Crystal & Space group & System & Method & Bulk modulus [GPa] \\
\hline
tetragonal Lu3PdNi2 & P4/mmm & at the lattice parameters of Sc3PdNi2 & PBEsol & 174 \\
tetragonal LaY4 & I4/m & - & PET-OMat-S (machine-learned potential) & 33 \\